When interstitial Li (Liᵢ) diffusion in Ti₂N (space group P4₂/mnm) is calculated with DFT-r2SCAN, the local magnetic moment on Li in the transition state is 0.0 μB, the relaxation volume at the saddle point is 7.0 Å³, the nearest lithium-nitrogen distance at the transition state is 2.05 angstrom and the nearest lithium-titanium distance at the transition state is 2.10 angstrom.